First-principles data

r²SCAN+D3(BJ) run on Rb2CuAuO4 (Amm2, no. 38) finished: ΔE_f = -1.00 eV per atom
r²SCAN run on Hf2Rh2AsP (P-4m2, no. 115) finished: ΔE_f = -1.09 eV per atom
r²SCAN run on V4WRu (Cmmm, no. 65), -2% biaxial strain parallel to (001) finished: density of electronic states g(E) within roughly 0.2 eV on either side of the Fermi level = 0.475 states/eV per atom, total energy per atom referenced to zero strain = 14.05 meV/atom, mean in-plane normal stress in the tension-positive convention = -8.637 GPa
HSE03+SOC run on Pb3Cd2S3Te2 (R3m) finished: calculated minimum direct band gap = 0.823 eV